- half-Heusler LiMgP (space group F4̄3m, no. 216), (331) face: r2SCAN meta-GGA E_surf 0.8 J m⁻²
- CuAuSn (space group I4/mmm), (112) surface: r²SCAN+rVV10 E_surf 1.0 J m⁻²
- orthorhombic Ho₃AlC₃ (space group Pmma, no. 51), (101) face: r2SCAN meta-GGA (remark: perhaps lowered by a distortion) E_surf 1.3 J m⁻²
- orthorhombic Sr₂HfS₄ (space group Pbam, no. 55), (001) face: r²SCAN+rVV10 E_surf 0.8 J m⁻²
- Zr2Fe3Si (space group P63/mmc), (20-21) surface: r2SCAN meta-GGA E_surf 2.4 J m⁻²
- monoclinic GdAsO₃ (space group P2₁/c, no. 14), (100) face: r2SCAN meta-GGA E_surf 0.4 J m⁻²
- tetragonal Li₂NiGe₂ (space group P4/mbm, no. 127), (101) face, nonmagnetic calculation: r2SCAN meta-GGA E_surf 0.7 J m⁻²
- cubic Ti₄As₃ (space group I4̄3d, no. 220), (310) face: DFT (PBEsol) E_surf 1.5 J m⁻²